Calculated properties

Na₃Sr₃GaP₄ in P6₃mc
functional: r2SCAN+rVV10
E_form: -1.0 eV per atom

beta-PbO in Pbcm
functional: r2SCAN+rVV10
E_form: -1.3 eV per atom
observed: formation enthalpy = -217.3 kJ/mol (massicot, 298 K)